DFT results

| Crystal | Case | Theory | Remark | Result |
|---|---|---|---|---|
| a-HfO2/a-In3GaZn2O8 interface with a nearby oxygen vacancy | a-HfO2 side, 3.4 Å from interface 1, site with 3 Hf nearest neighbors | HISS | one site in one model; one charge is only metastable; the defect moves or rebonds away from this site; not converged with the cell's size; a lower structure may be missing; the same calculation in HSE06 missed its lab check | transition level above valence band of amorphous In3GaZn2O8 (+2/+1) 4.47 eV; transition level above valence band of amorphous In3GaZn2O8 (+2/0) 4.10 eV |
| V_O with added S near the a-Al2O3/a-In3GaZn2O8 interface | distance from interface 1 into the amorphous Al2O3: 0.4 Å | r2SCAN meta-GGA | one site in one model; a metastable level in HSE06; the passivant doesn't stay bonded at the defect; its depth differs with its charge; the same calculation in HSE06 missed its lab check | transition level above valence band of amorphous In3GaZn2O8 (+4/+3) 0.94 eV |